Compound, System, Method, Beta angle of the monoclinic unit cell [°], Crystal volume per cation-sublattice site [Å^3]
"Lu-Ta co-doped m-HfO₂ (P21/c), 6.25 cat% Lu and 6.25 cat% Ta", "stress-free, one quasi-random Hf28Lu2Ta2O64 cell", r²SCAN+rVV10, 99.2, 34.29